Calculated properties

When CLiY (F4̄3m) is calculated with GW (G0W0 from r2SCAN), the theoretical lowest direct bandgap is 1.304 eV.
When Al3AsSb2 (P3m1) (-2.4% biaxial strain in the (0001) plane, other dimensions held) is calculated with HSE, the theoretical lowest direct bandgap is 1.277 eV.